Computed values

With HSE, we obtain for C16H12N2O8Zn (Fdd2, No. 43) a calculated band gap of 4.2 eV.
With HSE, we obtain for CsRbRuO4 (P2_1/m, No. 11) a calculated band gap of 2.7 eV.